Task: estimate the PBEsol result for NiLaO₆Cl (space group P312, No. 149) (remark: not the ground state).
Answer: net moment 0.22 μB/atom

Task: estimate the PET-OMat-S (machine-learned potential) result for Co₂PtW₂Si₄ (space group P3m1, No. 156) (remark: without LO-TO splitting).
Answer: top optical phonon 353 cm-1

Q: What does PBEsol give for LaFeO3 (space group R-3c) (spins 90° spiral)?
A: The density of states within about 0.4 eV of the Fermi level is 0.630 states/eV per atom and the largest spin moment on one atom is 2.440 μB.
As measured, LaFeO3 (orthorhombic perovskite, Pnma) has an ordered moment of 4.4 μB (for Fe, neutron diffraction).

Task: estimate the PBEsol result for Zn₂Cd₃S₃Te₂ (space group I4̄m2, No. 119) (remark: without LO-TO splitting).
Answer: top optical phonon 280 cm-1

Task: estimate the SevenNet-0+D3(BJ) (machine-learned potential) result for ZrS₂I₂ (space group P1̄, No. 2) (under biaxial strain of +1% in the (001) plane).
Answer: energy relative to the unstrained cell 0.856 meV/atom and mean in-plane stress, positive in tension 0.473 GPa

Task: estimate the r²SCAN result for Mg₈Si₃GeO₁₆ (space group Pm, No. 6).
Answer: median energy of the optical transitions 12.95 eV

Task: estimate the r²SCAN result for Ga₄BPAs₄ (space group Imm2, No. 44).
Answer: volume 20.3 Å³/atom

Task: estimate the HSE06 result for CdMoHf₂ (space group P4/mmm, No. 123) (keeping the Hf₂MoIn lattice).
Answer: calculated band gap 0.00 eV

Q: What does SevenNet-0 (machine-learned potential) give for LiIn5S4Se4 (space group P-42m)?
A: The volume is 28.0 Å³/atom.

Task: estimate the HSE06 result for Ru4IrCoSi2 (space group P-4m2) (on the lattice of Fe4IrCoSi2).
Answer: net moment 0.94 μB/atom

Q: What does rev-vdW-DF2 give for Mo5SSe4Te5 (space group P3m1)?
A: The energy of formation is -0.28 eV/atom.

Q: What does MACE-MPA-0+D3(BJ) (machine-learned potential) give for Hg₃GeO₄ (space group P1, No. 1) (under biaxial strain of +1.5% in the (100) plane)?
A: The volume is 18.3 Å³/atom.